polar Pca2₁ phase of ZrO2 with 6.25 cat.% Ge, (001) film at -3% biaxial strain, one quasi-random Zr30Ge2O64 cell, uniform polarization reversal with oxygen crossing the cation planes, through Pbcm by r2SCAN+rVV10 -> anion switching displacement relative to the cations (mean) 0.745 angstrom, effective charge of an anion over its travel -1.97 e
polar Pca2₁ phase of HfO2 with 18.8 cat.% Ce, stress-free, one quasi-random Hf26Ce6O64 cell, uniform polarization reversal through the tetragonal structure by r2SCAN+rVV10 -> anion switching displacement relative to the cations (mean) 0.512 angstrom, effective charge of an anion over its travel -1.93 e
In-substituted wurtzite AlN (33.3% cation-site substitution), (0001) film at -3% biaxial strain, one quasi-random Al32In16N48 cell, uniform polarization reversal through the layered hexagonal structure by r2SCAN+rVV10 -> anion switching displacement relative to the cations (mean) 1.377 angstrom, effective charge of an anion over its travel -2.89 e
hexagonal wurtzite Al0.75Sc0.25N having Ca on 12.5% of its cation sites and compensating vacancies on 4.17% of its N sites, stress-free, one quasi-random Al30Sc12Ca6N46 cell, uniform polarization reversal through the layered hexagonal structure by r2SCAN+rVV10 (remark: includes an atom's hop to another site) -> anion switching displacement relative to the cations (mean) 0.868 angstrom, effective charge of an anion over its travel -3.06 e
polar Pca2₁ phase of HfO2 with 6.25 cat.% Ce, (111) film at -3% biaxial strain, one quasi-random Hf30Ce2O64 cell, uniform polarization reversal with the polar and spacer layers swapping roles by r2SCAN+rVV10 -> anion switching displacement relative to the cations (mean) 0.580 angstrom, effective charge of an anion over its travel -1.95 e
polar orthorhombic (Pca21) HfO2 with Ca on 3.12% of the cation sites and compensating vacancies on 1.56% of the O sites, (001) film at +2% biaxial strain, one quasi-random Hf31CaO63 cell, uniform polarization reversal with the polar and spacer layers swapping roles by r2SCAN+rVV10 -> anion switching displacement relative to the cations (mean) 0.504 angstrom, effective charge of an anion over its travel -1.87 e
polar Pca2₁ ZrO2 with cation-site fractions of 6.25% Gd and 6.25% Ta, stress-free, one quasi-random Zr28Gd2Ta2O64 cell, uniform polarization reversal with oxygen crossing the cation planes, through Pbcm by r2SCAN+rVV10 -> anion switching displacement relative to the cations (mean) 0.701 angstrom, effective charge of an anion over its travel -2.02 e
Pca2_1 Hf0.5Zr0.5O2:(Y,Ce) with 6.25% Y and 3.12% Ce on the cation sublattice and 1.56% charge-compensating V_O on the O sublattice, stress-free, one quasi-random Zr15Hf14Y2CeO63 cell, uniform polarization reversal through the tetragonal structure by r2SCAN+rVV10 -> anion switching displacement relative to the cations (mean) 0.514 angstrom, effective charge of an anion over its travel -1.96 e
polar Pca2₁ Hf0.5Zr0.5O2 with cation-site fractions of 12.5% Al and 12.5% Nb, stress-free, one quasi-random Hf12Zr12Al4Nb4O64 cell, uniform polarization reversal with the polar and spacer layers swapping roles by r2SCAN+rVV10 -> anion switching displacement relative to the cations (mean) 0.401 angstrom, effective charge of an anion over its travel -1.94 e
wurtzite GaN with 8.33% Be on the cation sublattice and 8.33% O on the anion sublattice, stress-free, one quasi-random Ga44Be4N44O4 cell, uniform polarization reversal through the layered hexagonal structure by r2SCAN+rVV10 -> anion switching displacement relative to the cations (mean) 1.271 angstrom, effective charge of an anion over its travel -2.88 e
Pca2_1 HfO2:(Gd,Si) with 6.25% Gd and 3.12% Si on the cation sublattice and 1.56% charge-compensating V_O on the O sublattice, stress-free, one quasi-random Hf29Gd2SiO63 cell, uniform polarization reversal with oxygen crossing the cation planes, through Pbcm by r2SCAN+rVV10 -> anion switching displacement relative to the cations (mean) 0.741 angstrom, effective charge of an anion over its travel -2.03 e
polar Pca2₁ phase of ZrO2 with 25 cat.% Ti, stress-free, one quasi-random Zr24Ti8O64 cell, uniform polarization reversal with oxygen crossing the cation planes, through Pbcm by r2SCAN+rVV10 -> anion switching displacement relative to the cations (mean) 0.807 angstrom, effective charge of an anion over its travel -2.04 e
In-substituted wurtzite GaN (33.3% cation-site substitution), (0001) film at +1% biaxial strain, one quasi-random Ga32In16N48 cell, uniform polarization reversal through the layered hexagonal structure by r2SCAN+rVV10 -> anion switching displacement relative to the cations (mean) 1.270 angstrom, effective charge of an anion over its travel -3.01 e
Pca2_1 Hf0.5Zr0.5O2:(La,Sc) with 3.12% La and 3.12% Sc on the cation sublattice and 1.56% charge-compensating V_O on the O sublattice, stress-free, one quasi-random Hf15Zr15LaScO63 cell, uniform polarization reversal with the polar and spacer layers swapping roles by r2SCAN+rVV10 -> anion switching displacement relative to the cations (mean) 0.529 angstrom, effective charge of an anion over its travel -1.95 e
polar o-HfO2 with 3.12% of the cations replaced by Ca and 1.56% of the O sites left vacant as compensation, stress-free, one quasi-random Hf31CaO63 cell, uniform polarization reversal with oxygen crossing the cation planes, through Pbcm by r2SCAN+rVV10 -> anion switching displacement relative to the cations (mean) 0.692 angstrom, effective charge of an anion over its travel -2.02 e
polar Pca2₁ phase of HfO2 with 6.25 cat.% Ta and N on 3.12% of anion sites, stress-free, one quasi-random Hf30Ta2O62N2 cell, uniform polarization reversal with oxygen crossing the cation planes, through Pbcm by r2SCAN+rVV10 -> anion switching displacement relative to the cations (mean) 0.687 angstrom, effective charge of an anion over its travel -2.04 e
wz-AlN:Ca,V with 16.7% Ca and 8.33% V as percentages of all cation sites, stress-free, one quasi-random Al36Ca8V4N48 cell, uniform polarization reversal through the layered hexagonal structure by r2SCAN+rVV10 -> anion switching displacement relative to the cations (mean) 1.184 angstrom, effective charge of an anion over its travel -3.05 e
polar o-Hf0.5Zr0.5O2 with 6.25% of the cations replaced by Co and 3.12% of the O sites left vacant as compensation, stress-free, one quasi-random Hf15Zr15Co2O62 cell, uniform polarization reversal with oxygen crossing the cation planes, through Pbcm by r2SCAN+rVV10 -> anion switching displacement relative to the cations (mean) 0.751 angstrom, effective charge of an anion over its travel -1.99 e
polar Pca2₁ phase of HfO2 with 3.12 cat.% C, stress-free, one quasi-random Hf31CO64 cell, uniform polarization reversal with the polar and spacer layers swapping roles by r2SCAN+rVV10 -> anion switching displacement relative to the cations (mean) 0.514 angstrom, effective charge of an anion over its travel -1.93 e
polar o-HfO2 with 6.25% of the cations replaced by Mn and 3.12% of the O sites left vacant as compensation, stress-free, one quasi-random Hf30Mn2O62 cell, uniform polarization reversal with oxygen crossing the cation planes, through Pbcm by r2SCAN+rVV10 -> anion switching displacement relative to the cations (mean) 0.692 angstrom, effective charge of an anion over its travel -2.00 e
wurtzite GaN with Ca on 33.3% of the cation sites and Ta on 16.7% of the cation sites, stress-free, one quasi-random Ga24Ca16Ta8N48 cell, uniform polarization reversal through the layered hexagonal structure by r2SCAN+rVV10 -> anion switching displacement relative to the cations (mean) 1.184 angstrom, effective charge of an anion over its travel -3.14 e
Pca2_1 ZrO2:(Gd,Ce) with 6.25% Gd and 3.12% Ce on the cation sublattice and 1.56% charge-compensating V_O on the O sublattice, stress-free, one quasi-random Zr29Gd2CeO63 cell, uniform polarization reversal with oxygen crossing the cation planes, through Pbcm by r2SCAN+rVV10 -> anion switching displacement relative to the cations (mean) 0.736 angstrom, effective charge of an anion over its travel -2.03 e
polar orthorhombic (Pca21) HfO2 with Ti on 6.25% of the cation sites, stress-free, one quasi-random Hf30Ti2O64 cell, uniform polarization reversal through the tetragonal structure by r2SCAN+rVV10 -> anion switching displacement relative to the cations (mean) 0.569 angstrom, effective charge of an anion over its travel -1.95 e
polar Pca2₁ phase of HfO2 with 18.8 cat.% Sn, stress-free, one quasi-random Hf26Sn6O64 cell, uniform polarization reversal with oxygen crossing the cation planes, through Pbcm by r2SCAN+rVV10 -> anion switching displacement relative to the cations (mean) 0.737 angstrom, effective charge of an anion over its travel -2.07 e
polar orthorhombic (Pca21) ZrO2 with Cr on 6.25% of the cation sites and compensating vacancies on 1.56% of the O sites, stress-free, one quasi-random Zr30Cr2O63 cell, uniform polarization reversal with the polar and spacer layers swapping roles by r2SCAN+rVV10 -> anion switching displacement relative to the cations (mean) 0.499 angstrom, effective charge of an anion over its travel -1.96 e
polar Pca2₁ ZrO2 with cation-site fractions of 12.5% In and 12.5% Ta, stress-free, one quasi-random Zr24In4Ta4O64 cell, uniform polarization reversal with oxygen crossing the cation planes, through Pbcm by r2SCAN+rVV10 -> anion switching displacement relative to the cations (mean) 0.702 angstrom, effective charge of an anion over its travel -2.02 e
Pca2_1 HfO2:(La,Sc) with 6.25% La and 6.25% Sc on the cation sublattice and 3.12% charge-compensating V_O on the O sublattice, stress-free, one quasi-random Hf28La2Sc2O62 cell, uniform polarization reversal through the tetragonal structure by r2SCAN+rVV10 (remark: the tetragonal structure is no minimum here, so the path may pass by others) -> anion switching displacement relative to the cations (mean) 0.498 angstrom, effective charge of an anion over its travel -1.95 e
polar o-ZrO2 with 6.25% of the cations replaced by Sc and 1.56% of the O sites left vacant as compensation, (111) film at -2% biaxial strain, one quasi-random Zr30Sc2O63 cell, uniform polarization reversal through the tetragonal structure by r2SCAN+rVV10 -> anion switching displacement relative to the cations (mean) 0.560 angstrom, effective charge of an anion over its travel -1.98 e
polar o-HfO2 with 3.12% of the cations replaced by Sr and 1.56% of the O sites left vacant as compensation, (001) film at -1% biaxial strain, one quasi-random Hf31SrO63 cell, uniform polarization reversal with oxygen crossing the cation planes, through Pbcm by r2SCAN+rVV10 -> anion switching displacement relative to the cations (mean) 0.676 angstrom, effective charge of an anion over its travel -2.01 e
polar Pca2₁ Hf0.5Zr0.5O2 with cation-site fractions of 12.5% Sc and 12.5% Ta, stress-free, one quasi-random Hf12Zr12Sc4Ta4O64 cell, uniform polarization reversal with the polar and spacer layers swapping roles by r2SCAN+rVV10 -> anion switching displacement relative to the cations (mean) 0.571 angstrom, effective charge of an anion over its travel -1.96 e
wz-GaN:Ca,Si with 25% Ca and 25% Si as percentages of all cation sites, stress-free, one quasi-random Ga24Ca12Si12N48 cell, uniform polarization reversal through the layered hexagonal structure by r2SCAN+rVV10 -> anion switching displacement relative to the cations (mean) 1.198 angstrom, effective charge of an anion over its travel -3.04 e
polar Pca2₁ HfO2 with cation-site fractions of 3.12% La and 3.12% Nb, stress-free, one quasi-random Hf30LaNbO64 cell, uniform polarization reversal with oxygen crossing the cation planes, through Pbcm by r2SCAN+rVV10 -> anion switching displacement relative to the cations (mean) 0.694 angstrom, effective charge of an anion over its travel -2.04 e